Computed values

Within transition-state theory on HSE06-D3(BJ)//r2SCAN+rVV10 (no better than guessing on published processes), the initial uptake of RuO4 with no inhibitor on Si(100)-(2×1), with one NH2 and one H on each dimer, and every NH2 on the same side of the row versus amorphous SiO2 with 4.1 OH per nm² (precursor pressure at the surface 10 Pa) (remark: r2SCAN+rVV10 missed its lab check on sticking probabilities; first steps on ideal surfaces, not a film's selectivity; one patch of a glass that a learned potential made; the limits are for a further step that takes 1 s or no time; the slab has a lower form; this approach missed its lab check on selectivity) is found to have a lower limit of log10 of the uptake rate on nitrided Si over that on SiO2 at 150 °C of 13.3, a lower limit of log10 of the uptake rate on nitrided Si over that on SiO2 at 250 °C of 11.6, a lower limit of log10 of the uptake rate on nitrided Si over that on SiO2 at 350 °C of 10.3, an upper estimate of log10 of the uptake rate on nitrided Si relative to that on SiO2 at 150 °C of 25.0, an upper estimate of log10 of the uptake rate on nitrided Si relative to that on SiO2 at 250 °C of 23.3 and an upper estimate of log10 of the uptake rate on nitrided Si relative to that on SiO2 at 350 °C of 22.1.